Computed values

* hydroxylated monoclinic HfO₂(1̄11) surface (2.3 terminal OH/nm², 2.3 bridging OH/nm²), surface Hf atom (bonded to 6 O, and to N of the adsorbate; 1.8 Å below the adsorbate-free surface's top heavy atom; one of 2 alike) beside the adsorbed product of the step O-H* + Sb(NMe2)3 → O-Sb(NMe2)2* + HNMe2, coverage 0.76 per nm²: r2SCAN on r2SCAN+rVV10 geometries (remark: the product may have lower forms) initial-state Bader charge of Hf (no core hole) 2.65 e, full span of initial-state Hf 4f7/2 XPS shifts within the set of like atoms (highest − lowest) 0.12 eV
* α-cristobalite SiO₂(101) with OSiMe3 and OH coverages of 2.4 and 2.4 nm⁻², Hf atom (in a molecule with no bond to the surface; bonded to 4 N) of intact adsorbed Hf(NEtMe)4, coverage 0.61 per nm²: r2SCAN on r2SCAN+rVV10 geometries (remark: one of several forms of this termination) initial-state Bader charge of Hf (no core hole) 2.32 e, Bader atomic charge q(Hf) in the core-hole final state, hole charge counted 2.31 e, Bader electrons gained by the adsorbate upon core-hole creation (overestimates the charge transfer) 0.06
* hydroxylated anatase TiO2(001), with 4.7 terminal OH per nm², Hf atom (bonded to 4 Cl, and to 2 O of the surface) of intact adsorbed HfCl4, coverage 0.78 per nm²: r2SCAN on r2SCAN+rVV10 geometries (remark: the real surface's full reconstruction is left out) initial-state Bader charge of Hf (no core hole) 2.50 e, Bader atomic charge q(Hf) in the core-hole final state, hole charge counted 2.54 e, Bader electrons gained by the adsorbate upon core-hole creation (overestimates the charge transfer) 0.39